Calculated properties

With LDA, we obtain for a (11-20) slab of Se1 Si1 Y2 [R-3m, No. 166] (12.1 Å film) a work function of 3.5 eV.
Calculations on a (110)-oriented film of Bi1 Ru2 Sc1 (about 9 Å thick, with Cu for the outermost Ru) with PBEsol yield a work function of 4.1 eV.
With PBEsol, we obtain for a (10-11)-oriented film of aluminum (about 11 Å thick, with Co for the outermost Al) a work function of 4.5 eV.
Calculations on the (100) surface of Ag8Sn3 [C2/m] (13.6 Å film) with HISS yield a work function of 4.2 eV.
With rVV10, we obtain for a 2D sheet of Sb1 Sn1 Te3 [P2_1/m, No. 11] (2 layers) a work function of 5.1 eV.
Calculations on the (0001) surface of V4Mo [R-3m] (8.7 Å film) with r2SCAN+SOC yield a work function of 3.7 eV.
With PBEsol, we obtain for a (101) slab of Ba4 Mg3 [I4/mmm, No. 139] (4.2 Å film) a work function of 2.5 eV.
Calculations on the (010) surface of Ba2PtAuAl4 [Amm2] (10.7 Å film) with PBEsol yield a work function of 3.8 eV.